Simulation summary

Calculations on Y$_{5}$Pt$_{2}$In$_{4}$ (Pbam) with DFT (r2SCAN) yield an electrons per atom (filled shells, Y 4d) of 2.1, a band centre from the Fermi level (filled shells, Y 4d) of -2.36 eV, an electrons per atom (filled shells, Pt 5d) of 8.9, a band centre from the Fermi level (filled shells, Pt 5d) of -3.65 eV, an electrons per atom (filled shells, In 5s) of 1.2 and a band centre from the Fermi level (filled shells, In 5s) of -5.82 eV.
Calculations on Ti4V2In3C3 (C2/c) with DFT (r2SCAN) yield an electrons per atom (filled shells, Ti 3d) of 2.8, a band centre from the Fermi level (filled shells, Ti 3d) of -2.50 eV, an electrons per atom (filled shells, V 3d) of 3.8, a band centre from the Fermi level (filled shells, V 3d) of -2.41 eV, an electrons per atom (filled shells, In 5s) of 1.1 and a band centre from the Fermi level (filled shells, In 5s) of -5.79 eV.
Calculations on K2PaNpO6 (Fm-3m) with DFT (r2SCAN) yield an electrons per atom (filled shells, Np 6d) of 1.5, a band centre from the valence band top (filled shells, Np 6d) of -4.54 eV, an electrons per atom (filled shells, Np 5f) of 3.6, a band centre from the valence band top (filled shells, Np 5f) of -1.98 eV, an electrons per atom (filled shells, O 2p) of 4.7 and a band centre from the valence band top (filled shells, O 2p) of -3.60 eV.
With DFT (r2SCAN), we obtain for La$_{3}$Co$_{2}$Ga$_{2}$N$_{3}$ (I4/mmm) an electrons per atom (filled shells, Ga 4s) of 1.1, a band centre from the Fermi level (filled shells, Ga 4s) of -6.91 eV, an electrons per atom (filled shells, Ga 4p) of 2.2, a band centre from the Fermi level (filled shells, Ga 4p) of -3.44 eV, an electrons per atom (filled shells, N 2p) of 4.0 and a band centre from the Fermi level (filled shells, N 2p) of -2.96 eV.